Calculated properties

formula & system & functional & remark & pre-reaction adsorption energy, negative for a bound state [eV] & ΔE$_{rxn}$ (separated reactants → product) [eV] \\
\hline
Si(100) 2×1 with both atoms of every dimer bearing one H & etch step (*Si)2(*SiH)SiH + H2(g) → (*Si)2SiH2 + *SiH2 (H2 breaking the Si-Si dimer bond), cell area 1.18 nm² & rev-vdW-DF2//r2SCAN+rVV10 & not checked against measurements & -0.04 & -0.17 \\